DFT results

Formula & System & Method & Remark & Result \\
\hline
Ta at the bcc Mo Σ11 (332)[1-10] symmetric tilt boundary & solute coverage of one atom per 0.93 nm² & GGA-PBEsol & only its sign in r2SCAN was checked against measurements & solute-induced change in the work of separation per solute atom in the Rice-Wang model, solute staying where cleavage leaves it (negative = embrittling) 0.23 eV \\
F segregated at the Σ5 (210)[001] symmetric tilt grain boundary in fcc Cu & solute coverage of one atom per 0.86 nm² & r²SCAN & only its sign was checked against measurements & solute-induced change in the work of separation per solute atom in the Rice-Wang model, solute staying where cleavage leaves it (negative = embrittling) -1.41 eV; W_sep(segregated) − W_sep(clean), as-cleaved solute position -0.26 J m⁻² \\
nickel at the Σ7 (21-30)[0001] symmetric tilt grain boundary in hcp ruthenium & solute coverage of one atom per 0.61 nm² & RPBE & only its sign in r2SCAN was checked against measurements; the host has moments that may be an artifact & solute-induced change in the work of separation per solute atom in the Rice-Wang model, solute staying where cleavage leaves it (negative = embrittling) -0.22 eV \\